DFT results

Crystal	Space group	System	Method	Remark	Interaction energy of the pair (negative for attraction) [eV]
H4Mn2O9P2S	P1, No. 1	closely spaced impurity pair	HSE06 hybrid DFT	not the ground state; doubtful: it includes the strain energy of another functional's geometry	0.119
CuMo7N8	Aem2	middle pair	r2SCAN meta-GGA	doubtful: the reference from which the result counts may be unsound	-0.227